According to Boltzmann equation in PET-OMat, on a structure that the potential relaxed and DFT didn't, with Ge's mass set to 58.7, MgNiGe₃O₈ in R3̄m, No. 166 (temperature: 300, mass of: Ge, mass: 58.7) has a share of the lattice thermal conductivity that is tunnelling between modes at 300 K by the Boltzmann equation in a learned potential, with one element's mass changed of 5.67 %, a share of the heat-carrying phonons' scattering that is by four-phonon collisions at 300 K by the Boltzmann equation in a learned potential, with one element's mass changed of 2.7 %, a free path beyond which half of the heat is carried at 300 K by the Boltzmann equation in a learned potential, with one element's mass changed of 35.1 nm, a lattice thermal conductivity along a at 300 K by the Boltzmann equation in a learned potential, with one element's mass changed of 13.77 W/(m K), a lattice thermal conductivity along b at 300 K by the Boltzmann equation in a learned potential, with one element's mass changed of 13.77 W/(m K) and a lattice thermal conductivity along c at 300 K by the Boltzmann equation in a learned potential, with one element's mass changed of 4.62 W/(m K).
According to Boltzmann equation in PET-OMat, on a structure that the potential relaxed and DFT didn't, with Mg's mass set to 50.9, magnesium gallate in P4₁22, No. 91 (temperature: 300, grain: 50, mass of: Mg, mass: 50.9) has a share of the lattice thermal conductivity that is tunnelling between modes at 300 K by the Boltzmann equation in a learned potential, with one element's mass changed of 2.81 %, a share of the heat-carrying phonons' scattering that is by four-phonon collisions at 300 K by the Boltzmann equation in a learned potential, with one element's mass changed of 2.7 %, a free path beyond which half of the heat is carried at 300 K by the Boltzmann equation in a learned potential, with one element's mass changed of 189.2 nm, a lattice thermal conductivity along a at 300 K by the Boltzmann equation in a learned potential, with one element's mass changed of 23.27 W/(m K), a lattice thermal conductivity along b at 300 K by the Boltzmann equation in a learned potential, with one element's mass changed of 23.27 W/(m K) and a lattice thermal conductivity along c at 300 K by the Boltzmann equation in a learned potential, with one element's mass changed of 25.77 W/(m K).
According to Boltzmann equation in PET-MAD, on a structure that the potential relaxed and DFT didn't, with Mg's mass set to 65.4, magnesium metagermanate in R3̄, No. 148 (temperature: 300, mass of: Mg, mass: 65.4) has a share of the lattice thermal conductivity that is tunnelling between modes at 300 K by the Boltzmann equation in a learned potential, with one element's mass changed of 2.47 %, a share of the heat-carrying phonons' scattering that is by four-phonon collisions at 300 K by the Boltzmann equation in a learned potential, with one element's mass changed of 3.0 %, a free path beyond which half of the heat is carried at 300 K by the Boltzmann equation in a learned potential, with one element's mass changed of 69.1 nm, a lattice thermal conductivity along a at 300 K by the Boltzmann equation in a learned potential, with one element's mass changed of 15.75 W/(m K), a lattice thermal conductivity along b at 300 K by the Boltzmann equation in a learned potential, with one element's mass changed of 15.75 W/(m K) and a lattice thermal conductivity along c at 300 K by the Boltzmann equation in a learned potential, with one element's mass changed of 13.68 W/(m K).
At the Boltzmann equation in PET-MAD, on a structure that the potential relaxed and DFT didn't, with Ca's mass set to 87.6 level, two-layer pseudowollastonite (calcium metasilicate) (temperature: 300, mass of: Ca, mass: 87.6) shows a share of the lattice thermal conductivity that is tunnelling between modes at 300 K by the Boltzmann equation in a learned potential, with one element's mass changed of 44.98 %, a share of the heat-carrying phonons' scattering that is by four-phonon collisions at 300 K by the Boltzmann equation in a learned potential, with one element's mass changed of 10.8 %, a free path beyond which half of the heat is carried at 300 K by the Boltzmann equation in a learned potential, with one element's mass changed of 6.2 nm, a lattice thermal conductivity along a at 300 K by the Boltzmann equation in a learned potential, with one element's mass changed of 1.18 W/(m K), a lattice thermal conductivity along b at 300 K by the Boltzmann equation in a learned potential, with one element's mass changed of 1.08 W/(m K) and a lattice thermal conductivity along c at 300 K by the Boltzmann equation in a learned potential, with one element's mass changed of 1.30 W/(m K).
At the Boltzmann equation in PET-MAD, on a structure that the potential relaxed and DFT didn't, with Y's mass set to 45 level, YAG in Ia3̄d, No. 230 (temperature: 300, mass of: Y, mass: 45.0) shows a share of the lattice thermal conductivity that is tunnelling between modes at 300 K by the Boltzmann equation in a learned potential, with one element's mass changed of 12.65 %, a share of the heat-carrying phonons' scattering that is by four-phonon collisions at 300 K by the Boltzmann equation in a learned potential, with one element's mass changed of 1.9 %, a free path beyond which half of the heat is carried at 300 K by the Boltzmann equation in a learned potential, with one element's mass changed of 87.2 nm, a lattice thermal conductivity along a at 300 K by the Boltzmann equation in a learned potential, with one element's mass changed of 12.15 W/(m K), a lattice thermal conductivity along b at 300 K by the Boltzmann equation in a learned potential, with one element's mass changed of 12.15 W/(m K) and a lattice thermal conductivity along c at 300 K by the Boltzmann equation in a learned potential, with one element's mass changed of 12.15 W/(m K).